aqueous wet-etch step in which water breaks the Ge-H bond of the germanium model cluster Ge(GeH3)2F-H, model with 3 extra explicit waters, reacting associatively in pure water by ωB97M-V/C-PCM//B3LYP-D4 (remark: this method missed its lab check; ωB97M-V's barriers for Ge and SiGe are far above those from measured etch rates) → activation free energy at 25 °C (largest rise from the reactants or any earlier minimum) 148.2 kJ mol⁻¹, decadic logarithm of the Eyring–Polanyi rate per bond in s⁻¹ at 25 °C in neat water -13.2
low-k OSG Si-C scission by F⁻(aq) with NH4⁺(aq) (cluster model Si(OSiH3)3-CH3), direct reaction with 1 M pre-associated etchant without forming an adduct, 3 extra explicit solvent waters by r2SCAN-D4/SMD//B3LYP-D4 (remark: this method missed its lab check) → activation free energy at 25 °C (largest rise from the reactants or any earlier minimum) 172.4 kJ mol⁻¹, log10(k_Eyring/s⁻¹) per bond at 25 °C with 1 mol/L pre-associated etchant -17.4
the aqueous cleavage of the Mo-O bond of MoO2(OH)-OMoO2OH (a cluster model of MoO3) by F⁻, 3 further explicit waters, etchant at 1 mol/L, a path on which the metal first binds the new group by ωB97M-V/SMD//B3LYP-D4 (remark: this method missed its lab check; the vibrations don't confirm a saddle; the metal has fewer neighbors than in many solids, so may react far more easily than its film; the metal may hold too few waters; ωB97M-V's barriers on metals are below measured ones; forms with a further bridge, which can be much lower, were left out) → activation free energy at 25 °C (largest rise from the reactants or any earlier minimum) 27.5 kJ mol⁻¹, log10 k (Eyring, per bond, k in s⁻¹, 25 °C, 1 M etchant) 8.0
Si–H bond oxidation in SiH3-H by aqueous HO2⁻, 3 additional explicit water molecules, 1 M etchant, stepwise oxidation by DLPNO-CCSD(T)/CBS//B3LYP-D4 plus ωB97M-V/SMD solvation (remark: this method missed its lab check) → activation free energy at 25 °C (largest rise from the reactants or any earlier minimum) 69.7 kJ mol⁻¹, log10 k (Eyring, per bond, k in s⁻¹, 25 °C, 1 M etchant) 0.6
the aqueous oxidation of the Ga-P bond of Ga(OH)2(H2O)-PH2 (a cluster model of GaP) by HO2⁻, 3 further explicit waters, etchant at 1 mol/L, multistep oxidation by LC-ωPBE-D3(BJ)/SMD//B3LYP-D4 (remark: this method missed its lab check; B3LYP-D4 and ωB97M-V disagree, so the saddle may be misplaced; the metal has fewer neighbors than in many solids, so may react far more easily than its film; the metal may hold too few waters; ωB97M-V's barriers on metals are below measured ones) → activation free energy at 25 °C (largest rise from the reactants or any earlier minimum) 124.2 kJ mol⁻¹, log10 k (Eyring, per bond, k in s⁻¹, 25 °C, 1 M etchant) -9.0
aqueous oxidation of the Si-C bond of SiF3-CH3 (a cluster model of a low-k organosilicate) by peracetic acid, microsolvated by 3 additional H2O, etchant at 1 M, multistep oxidative route, not the lowest identified by ωB97M-V/SMD//B3LYP-D4 (remark: this method missed its lab check; probably too high, as this functional overestimates saddles with a long O-O bond) → activation free energy at 25 °C (largest rise from the reactants or any earlier minimum) 139.1 kJ mol⁻¹
Ge-Ge bond oxidation by HO2⁻ in water (Ge cluster model GeH(GeH3)F-GeH3), 3 additional explicit water molecules, 1 M etchant, stepwise oxidation by r2SCAN-D4/SMD//B3LYP-D4 (remark: this method missed its lab check; ωB97M-V's barriers for Ge and SiGe are far above those from measured etch rates) → activation free energy at 25 °C (largest rise from the reactants or any earlier minimum) 38.9 kJ mol⁻¹, log10 k (Eyring, per bond, k in s⁻¹, 25 °C, 1 M etchant) 6.0
H2O2-mediated Si–O bond scission in the SiO2 model cluster Si(OSiH3)2(OH)-OSiH3 in water without cleavage of the etchant's O–O bond, plus 3 explicit H2O, etchant conc. 1 M, proceeding associatively on a path other than the lowest found by ωB97M-V/SMD//B3LYP-D4 (remark: this method missed its lab check) → activation free energy at 25 °C (largest rise from the reactants or any earlier minimum) 88.2 kJ mol⁻¹
breaking of the Si–N bond by an aqueous HF2⁻ ion in a Si(OSiH3)2(NH2)-NHSiH3 cluster representing silicon oxynitride, associative attack at 1 molar etchant, with 3 more water molecules included explicitly by ωB97M-V/SMD//B3LYP-D4 (remark: this method missed its lab check; probably overstates the barrier, as another protonated group would leave first; ωB97M-V's Si-N barriers are far below those from measured etch rates) → activation free energy at 25 °C (largest rise from the reactants or any earlier minimum) 43.9 kJ mol⁻¹, log10 k (Eyring, per bond, k in s⁻¹, 25 °C, 1 M etchant) 5.1
aqueous cleavage of the Si-O bond of Si(CH=CH2)(OH)2-OSiH3 (a cluster model of a low-k film or a silane's monolayer) by acid hydrolysis with H3O⁺, associative attack at 1 molar etchant, with 3 more water molecules included explicitly by r2SCAN-D4/SMD//B3LYP-D4 (remark: this method missed its lab check; a structure keeps a stray imaginary mode; probably too high, as the hydronium must stay beside the bond) → activation free energy at 25 °C (largest rise from the reactants or any earlier minimum) 82.1 kJ mol⁻¹, log10 k (Eyring, per bond, k in s⁻¹, 25 °C, 1 M etchant) -1.6
the aqueous cleavage of the Ge-Ge bond of Ge(GeH3)F2-GeH3 (a cluster model of germanium) by water, 3 further explicit waters, in pure water, direct path with no adduct by LC-ωPBE-D3(BJ)/SMD//B3LYP-D4 (remark: this method missed its lab check; ωB97M-V's barriers for Ge and SiGe are far above those from measured etch rates) → activation free energy at 25 °C (largest rise from the reactants or any earlier minimum) 158.7 kJ mol⁻¹, decadic logarithm of the Eyring–Polanyi rate per bond in s⁻¹ at 25 °C in neat water -15.0
HF-promoted aqueous hydrolysis of the Si–H bond in a Si(SiH3)3-H cluster representing silicon, 3 added explicit waters, c(etchant) = 1 mol/L, direct no-adduct path instead of the lowest path located by DLPNO-CCSD(T)/CBS//B3LYP-D4 plus ωB97M-V/SMD solvation (remark: this method missed its lab check) → activation free energy at 25 °C (largest rise from the reactants or any earlier minimum) 169.7 kJ mol⁻¹
Si–O bond cleavage in SiF3-OSi(OSiH3)3 (a cluster model of SiO2) by HF together with H3O⁺ in aqueous solution, associative mechanism, 3 additional explicit waters, preformed etchant complex at 1 mol/L by ωB97M-V/SMD//B3LYP-D4 (remark: this method missed its lab check) → activation free energy at 25 °C (largest rise from the reactants or any earlier minimum) 46.9 kJ mol⁻¹, log10(k_Eyring/s⁻¹) per bond at 25 °C with 1 mol/L pre-associated etchant 4.6
Si-N bond breaking by 2 HF (aqueous, Si3N4 cluster model Si(NHSiH3)2(OH)-NHSiH3), associative mechanism, 3 additional explicit waters, preformed etchant complex at 1 mol/L by r2SCAN-D4/SMD//B3LYP-D4 (remark: this method missed its lab check; ωB97M-V's Si-N barriers are far below those from measured etch rates) → activation free energy at 25 °C (largest rise from the reactants or any earlier minimum) 40.6 kJ mol⁻¹, log10(k_Eyring/s⁻¹) per bond at 25 °C with 1 mol/L pre-associated etchant 5.7
aqueous oxidation of the Si-Si bond of Si(SiH3)(OH)2-SiH3 (a cluster model of silicon) by peracetic acid with HF, 3 further explicit waters, etchant at 1 mol/L, its parts already together, an alternative to the lowest path found, multistep oxidation by ωB97M-V/C-PCM//B3LYP-D4 (remark: this method missed its lab check) → activation free energy at 25 °C (largest rise from the reactants or any earlier minimum) 79.0 kJ mol⁻¹
the aqueous cleavage of the Si-H bond of Si(SiH3)3-H (a cluster model of silicon) by water (helped by F⁻), 3 further explicit waters, etchant at 1 mol/L, an alternative to the lowest path found, associative path by PBE0-D3(BJ)/SMD//B3LYP-D4 (remark: this method missed its lab check) → activation free energy at 25 °C (largest rise from the reactants or any earlier minimum) 148.0 kJ mol⁻¹